Calculated properties

Q: What does r2SCAN give for CaYSe2F (space group P4/nmm)?
A: The average volume per atom is 22.8 Å^3/atom.